DFT results

formula & symmetry & functional & result \\
\hline
AuGaS2 & Cc & r2SCAN meta-GGA & electron mass (at 15° from [101]) 0.30 m_e; electron mass (at 8° from [10−1]) 0.47 m_e; electron mass (along b) 0.56 m_e \\
CsEuI2Cl & P4/mbm, #127 & r2SCAN+rVV10 & hole mass (along c) 5.0 m_e \\
Sc3V3Ru10B4 & Amm2, #38 & r2SCAN meta-GGA & formation energy -0.58 eV/atom \\
CrTaSe5 & P21/m, #11 & r2SCAN+rVV10 & field gradient Vzz (Cr) 2.06 ×10²¹ V/m²; field gradient's asymmetry (Cr) 0.04; quadrupole coupling size (Cr) 7.46 MHz; highest NQR line (Cr) 3.73 MHz; field gradient Vzz (Ta) 4.87 ×10²¹ V/m²; field gradient's asymmetry (Ta) 0.20 \\
ZrMoGe & Pnma, #62 & r2SCAN meta-GGA & electrons per atom (filled shells, Ge 4p) 3.0; band centre from the Fermi level (filled shells, Ge 4p) -3.60 eV \\
RaMg2RuH8 & P42/mmc & r2SCAN shifted to the HSE06 gap & onset of direct absorption at 1 per μm 4.08 eV; computed onset above band gap 0.83 eV; onset of direct absorption at 10 per μm 5.20 eV; direct absorption at 589 nm 0.00 per μm; efficiency of an ideal solar cell 0.5 μm thick by direct absorption 0.4 % \\
YIn2 & P6/mmm, #191 & r2SCAN meta-GGA & interband ε2 (3 eV) 17; interband ε2 (5 eV) 5.9 \\
VMnCoIr & Pmmm & r2SCAN meta-GGA & mean Bader charge (V) 1.16 e; mean Bader charge (Mn) 0.70 e; mean Bader charge (Co) -0.33 e; mean Bader charge (Ir) -1.52 e \\
KTlCo2Cl6 & C2/c, #15 & r2SCAN+U+rVV10 & band centre from the valence band top (filled shells, Co 3d) -3.09 eV; electrons per atom (filled shells, Cl 3p) 5.6; band centre from the valence band top (filled shells, Cl 3p) -1.96 eV \\
Hf2Au3 & P4/nmm, #129 & r2SCAN meta-GGA & colour CIELAB (L*) 75; colour CIELAB (a*) -2; colour CIELAB (b*) -3; colour CIELAB (C*) 3 \\
Sr6N2Te3 & I4/mmm, #139 & r2SCAN+rVV10 & bulk over shear modulus 1.85; longitudinal sound speed 3.91 km/s; transverse sound speed 2.19 km/s; mean sound speed 2.44 km/s; Debye temperature 232 K; minimum lattice thermal conductivity 0.47 W/(m K) \\
C10H8Cl2HgN2S2 & C2/c & r2SCAN+rVV10 & mean Bader charge (N) -1.32 e; mean Bader charge (H) 0.10 e; mean Bader charge (Hg) 0.89 e; mean Bader charge (C) 0.18 e; mean Bader charge (S) 0.12 e; mean Bader charge (Cl) -0.56 e \\